Simulation summary

Task: estimate the r2SCAN result for trigonal K$_{2}$Pb$_{2}$Ge$_{2}$O$_{7}$ (P$\bar{3}$).
Answer: mean atomic volume 18 Å3/atom

Q: What does r2SCAN give for triclinic Sr$_{3}$ZrSn$_{12}$O$_{16}$ (P1)?
A: The mean atomic volume is 19 Å3/atom.

Task: estimate the r2SCAN result for orthorhombic Dy$_{3}$TaO$_{7}$ (C222$_{1}$).
Answer: mean atomic volume 13 Å3/atom

Q: What does r2SCAN+rVV10 give for tetragonal Mg$_{8}$Cd$_{16}$Zn$_{7}$CoSe$_{32}$ (I$\bar{4}$)?
A: The mean atomic volume is 26 Å3/atom.